Simulation summary

GGA-PBEsol gives Sb2Te (Cmce) (at 6 GPa) a mean atomic volume of 26.3 Å3/atom. PW91 gives SnInAg5Sb (Pmm2) a heat of formation of 0.05 eV atom⁻¹. rev-vdW-DF2 predicts that Pb2Sb2O5 (P-3m1) has a crystal density of 8.182 g cm⁻³, a ⟨dNN⟩ of 2.421 Å, a unit cell dimension a of 3.589 Å, a lattice parameter c of 13.43 Å and an average nearest-neighbor distance at the 6-coordinate Pb site of 2.586 Å. GGA-PBE gives CoNiCuAl3 (P3m1) (remark: doubtful: it includes the strain energy of another functional's geometry) a heat of formation of -0.45 eV atom⁻¹.